First-principles data

ZrO2 in the tetragonal P42/nmc structure with Yb replacing 18.8% of the cations, charge-balanced by vacancies on 4.69% of the O sites, cell and ions relaxed to zero stress, single Zr26Yb6O61 SQS cell | r2SCAN+rVV10 (remark: nearer to cubic than to tetragonal) | mean net Bader charge of Yb: 2.23 e | mean net Bader charge of Zr: 2.69 e | mean net Bader charge of O: -1.37 e
polar orthorhombic (Pca21) HfO2 with Yb on 6.25% of the cation sites and compensating vacancies on 1.56% of the O sites, cell and ions relaxed to zero stress, single Hf30Yb2O63 SQS cell | r2SCAN+rVV10 | mean net Bader charge of Yb: 2.20 e | mean net Bader charge of Hf: 2.73 e | mean net Bader charge of O: -1.37 e
Hf0.5Zr0.5O2 in the tetragonal P42/nmc structure with Yb replacing 12.5% of the cations, charge-balanced by vacancies on 3.12% of the O sites, cell and ions relaxed to zero stress, single Hf14Zr14Yb4O62 SQS cell | r2SCAN+rVV10 | mean net Bader charge of Yb: 2.23 e | mean net Bader charge of Hf: 2.74 e | mean net Bader charge of Zr: 2.69 e | mean net Bader charge of O: -1.37 e